Relaxed structures from a DFT study of the gas-phase silylation MoO2I2 + SiH2Cl2 → MoO2(SiHCl2)I + HI

They can include metastable forms and fragments. Learned potentials proposed many of the starting structures.

A free molecule (2 Cl, 1 H, 1 I, 1 Mo, 2 O and 1 Si atoms, singlet), relaxed in ωB97X-D3(BJ):
8
pbc="F F F"
Mo -0.158 1.202 -0.527
Cl -0.013 -2.458 -0.848
Si 0.46 -1.019 0.524
H 1.868 -1.19 0.929
Cl -0.732 -1.226 2.172
I -2.655 1.16 -1.112
O 0.318 2.265 0.663
O 0.912 1.266 -1.801
